Computed values

Crystal & Case & Functional & Remark & Quadrupole coupling C_Q of ⁶⁷Zn [MHz] \\
\hline
amorphous Ga-Zn mixed oxide with a molar Ga-to-Zn ratio of 1:5 & Zn atom (bonded to 5 O; 2.82 Å from the defect) at interstitial H (charge -1; as a hydroxyl; nearest metals Zn at 2.3 Å, Zn at 2.3 Å, Zn at 2.4 Å, Zn at 2.4 Å and Zn at 2.5 Å) & LAK on r2SCAN geometries & such values missed their lab check; a learned potential made the glass; it may ionize in a larger cell; metals trap two of the electrons, and in HSE06 such forms are almost never as stable as charge +1; includes a lasting rearrangement of the glass & -12.9 \\
amorphous In-Zn mixed oxide with a molar In-to-Zn ratio of 1:5 & Zn atom (bonded to 4 O; 3.20 Å from the defect) at interstitial H (charge -1; as H on metal; nearest metals In at 1.8 Å, Zn at 1.8 Å, Zn at 2.8 Å, Zn at 2.9 Å and Zn at 3.0 Å) & LAK on r2SCAN geometries & such values missed their lab check; a learned potential made the glass; usually not the lowest form at this charge & -11.5 \\